We ran r2SCAN+D3(BJ) on SrMgC2O6 in R-3 (+1% biaxial strain in the (0001) plane) and found that its static dielectric constant is 9. When tetragonal gallium sesquitelluride (Ga₂Te₃) in I4₁md ((001)-plane biaxial strain: -0.75%) is calculated with r2SCAN, the static dielectric constant is 9.